The (11-20) surface of HgZnS2 in R3m (4.0 Å film) was studied in mBEEF (remark: doubtful: it includes the strain energy of another functional's geometry), where its surface energy equals 0.17 J/m2.
rhombohedral RuRh2Pd(11-20) in R-3m (8.0 Å film) was studied in PET-OMat-S (machine-learned potential), where its surface energy equals 2.24 J/m2.
Within EAM (force field), hexagonal FeNi2(10-10) in P-62m (17.6 Å film) is found to have a surface energy of 1.51 J/m2.
Within EAM (force field), rhombohedral Co3Ag3Cu(11-20) in R3m (5.3 Å film) is found to have a surface energy of 1.38 J/m2.